First-principles data

When the close-packed step with a square microfacet (A-step) on the N termination of the (111) surface of TiN (Fm-3m, #225) (unreconstructed single-layer step, vicinal (223) surface, terrace width 12.0 Å, most stable edge termination in PBEsol at mid-range chemical potentials, lowest-coordinated atom 3-fold N, deficit of 0.33 N atoms per period relative to bulk plus terraces, for the 5-fold coordinated Ti atom (cutoff 2.53 Å)) is calculated with PBEsol, the outward displacement from the bulk site (normal to the vicinal surface) is -0.10 Å, the mean change in its bond lengths from the bulk is -4.2 % and the centre of its occupied d states (relative to the Fermi level) is -3.50 eV.